Task: estimate the rev-vdW-DF2 result for Al(dmap)(CH3)2* → Al(CH3)2* + dmap* on NiAl(100) terminated by Al (dmap: 1-dimethylamino-2-propoxide).
Answer: Al–O distance in the transition state, breaking bond 2.79 Å, imaginary frequency of the transition state (magnitude, rigid slab) 119 1/cm, net Bader charge of the adsorbate at the transition state -1.66 e and ΔZPE‡ (forward) -0.03 eV

Task: estimate the rev-vdW-DF2 result for the reaction Al(C2H5)(dmap)* → Al(C2H5)* + dmap* on Al/Cu-terminated η2-CuAl(001) (axes b < c < a) (dmap: 1-dimethylamino-2-propoxide) (remark: DFT didn't follow the whole path).
Answer: Al–O distance in the transition state, breaking bond 3.02 Å, imaginary frequency of the transition state (magnitude, rigid slab) 90 1/cm and ΔZPE‡ (forward) -0.03 eV